First-principles data

[LDA] Ge3Si3N8 (P-6): calculated smallest direct gap = 3.354 eV
[r2SCAN] Ge₂Sb₂Se₅ (Cm): density = 5.425 g/cm³, mean distance to the nearest neighbour = 2.615 Å, lattice constant a = 12.71 Å, lattice constant b = 5.704 Å, lattice constant c = 8.976 Å, β of the conventional cell = 132.5 °
[PBE0@PBE] In2GaN3 (P-3m1): calculated band gap = 2.26 eV
[HSE06@PBE] NbTaO₅ (P2₁/m): calculated band gap = 4.01 eV
[PBE] NiMn₂ (I4/mmm) (remark: not the ground state): formation energy = 0.05 eV/atom
[PBE+D3+SOC] Bi₂Se₃, ultrathin sheet (remark: doubtful: it includes the strain energy of another functional's geometry): formation energy = -0.27 eV/atom
[PBE] ordered In₀.₅Ga₀.₅P₀.₅Sb₀.₅ (Pmm2) (remark: without LO-TO splitting): highest zone-center phonon frequency = 287 cm-1
[BLYP] Ni₂PdPt (C2/m): density of states within about 0.2 eV of the Fermi level = 1.569 states/eV per atom, mean Fermi velocity = 2.376 10⁵ m/s, spin polarisation near the Fermi level = -75.05 %, largest spin moment on one atom = 0.824 μB